r2SCAN+rVV10 run on clean (0001) surface of ruthenium, Ga atom (in CH3Ga; bonded to C, and to 3 Ru of the surface) of reacted GaMe3 (split into CH3Ga (on Ru) and 2 × CH3 (on Ru)), coverage = 0.99/nm2 (remark: other products may be lower) finished: d_Ga-C = 1.95 Å, d_min(Ga_ads–Ru_surf) = 2.52 Å, longest adsorbate–surface Ga–Ru bond = 2.57 Å, height relative to the topmost heavy atom of the surface before adsorption = 2.0 Å